DFT results

| Formula | Space group | System | Method | Surface energy per unit area [J m⁻²] |
|---|---|---|---|---|
| Pd5Pt5In2 | C2/m | (31-3) surface | r2SCAN | 1.41 |